First-principles data

KCu2NbS4 (potassium copper niobium sulfide) in Ama2 / r2SCAN+rVV10 / shear modulus G 13 GPa / Young's modulus E 34 GPa
Ti4CuN2 (titanium copper nitride) in Cmcm / r²SCAN / incompressibility 205 GPa
MgCd3Te4 (magnesium cadmium telluride) in Amm2 / G₀W₀@r2SCAN / theoretical difference between the direct and fundamental G0W0 band gaps without excitonic effects 0.00 eV
Ba2GeTe2Se2 in P2_1/m / G₀W₀@r2SCAN (with r2SCAN's spin-orbit coupling added) / theoretical direct bandgap E_g,dir (G0W0 with SOC) 1.97 eV / theoretical minimum direct gap minus fundamental gap from G0W0 with spin-orbit coupling 0.00 eV
orthorhombic holmium orthoferrite / r²SCAN / stabilisation energy of the lowest-energy order found (collinear or non-collinear) with respect to the candidate's own magnetic order 0.0 meV per magnetic atom / non-collinear energy gain ΔE at fixed cell and atomic positions 0.0 meV per magnetic atom / energy lowering from the most stable collinear to a non-collinear spin structure 0.0 meV per magnetic atom / noncoplanar stabilization energy relative to the most stable coplanar or collinear spin configuration 0.0 meV per magnetic atom / stabilisation of the most favourable collinear or non-collinear magnetic structure with respect to FM 280.1 meV per magnetic atom
NiSn2 intermetallic in Fm-3m / r²SCAN / net spin moment 0.00 μB per atom
RbNiCoF6 (rubidium nickel cobalt fluoride) in Imma / r2SCAN+U / max. atomic moment 3.13 μB / saturation magnetisation μ_0M_s 0.18 T / ferromagnetic stabilization energy relative to the lowest competing magnetic order -57 meV per magnetic atom
MgNi2O4 (magnesium nickel oxide) in I4_1/amd / r2SCAN+DMFT at 600 K, paramagnetic / largest instantaneous local magnetic moment along one axis from DMFT 1.29 μB / largest long-lived local moment along one axis in paramagnetic DMFT 0.96 μB
Mn3Co2 intermetallic in P4_132 / r²SCAN / formation energy from the elements -0.03 eV atom⁻¹
RuGa2 intermetallic in P4/mmm / r²SCAN / theoretical energy band gap 0.00 eV; vs lab value: RuGa2 (Fddd): optical gap 0.85 eV (300 K, direct)
Cu3Au-type PtCu3 / r²SCAN / density ρ 12.81 g/cm3 / decomposition energy (negative if stable) -21 meV per atom / cohesive energy E_c 4.50 eV atom⁻¹ / DOS at the Fermi level 0.39 per eV per atom
CsLiBr2 (cesium lithium bromide) in P4/nmm / r2SCAN+rVV10 / formation energy from the elements -1.90 eV atom⁻¹
MnNi4 intermetallic in I4/m, (110) surface plane / r²SCAN / surface energy per unit area 2.38 J/m²
β-sodium monouranate in Pbca / r²SCAN / net spin moment 0.00 μB per atom
SeS7 in P-1 / r2SCAN+rVV10 / net spin moment 0.00 μB per atom
Hf3ZrO8 in I-42m / r²SCAN / net spin moment 0.00 μB per atom